Computed values

## BiMnInO5(001) (Pbam)
r²SCAN+U results
E_vac − E_VBM: 5.2 eV